DFT results

RPBE at r2SCAN's lattice gives a S atom occupying a C lattice site neighboring a Si antisite on the C site in 4H-SiC (space group P6₃mc) (4H polytype, charge 0, C1 symmetry, local vibrational mode: the 3rd highest of 3, in a phonon gap) (remark: its lab check passed, but had no case like this) a harmonic wavenumber of 642 cm-1.
DFT (PBEsol) predicts that the solute element Co at the (111)-oriented free surface of cubic Rh (space group Fm3̄m) (unreconstructed vicinal (332) surface, close-packed B-type steps (triangular microfacet), terrace width 12.3 Å, Co adatom in an fcc hollow site on the terrace, one per 8.0 Å of step length) (remark: not checked against measurements; on a coarse k-mesh) has an energy above its best site as an adatom on the terrace of 0.10 eV.
DFT (PBEsol) predicts that wurtzite-type AlN with beryllium substituted on 25% and silicon on 25% of the cation sites (zero stress, one Al₂₄Be₁₂Si₁₂N₄₈ SQS supercell, best unconstrained minimum-energy path found for switching 48 f.u.) (remark: not checked against measurements) has a switching barrier of 86.6 meV per formula unit.
r2SCAN meta-GGA predicts that an O atom (bonded to 3 Ga; 3.15 Å from the defect) at interstitial H (charge +1; as a hydroxyl; nearest metals Ga at 2.4 Å, Ga at 2.5 Å, Ga at 2.7 Å, Ga at 3.0 Å and Ga at 3.5 Å) in a-Ga₂O₃ (remark: such values missed their lab check; a learned potential made the glass; includes a lasting rearrangement of the glass) has a quadrupole coupling C_Q of ¹⁷O of 6.02 MHz and a field-gradient asymmetry η of 0.25.